Q: What does r²SCAN give for Ge on Hf's site near the interface of monoclinic HfO2(001) on amorphous SiO2 (0.5 Å into the monoclinic HfO2 from interface 2, at a site bonded to 7 O) (remark: one site in one model; a metastable level in HSE06; includes a wider rearrangement of the stack; involves a charge at which the stack's own anions bond to each other; the same calculation in HSE06 missed its lab check)?
A: The CTL (+2/+1) relative to the m-HfO2 VBM is 0.75 eV.